Within PET-MAD-S 1.6 (machine-learned potential), tetragonal Cu$_2$As(001) surface (P4/nmm, no. 129) (film thickness 5.9 Å) is found to have a surface energy per unit area of 0.70 J m⁻².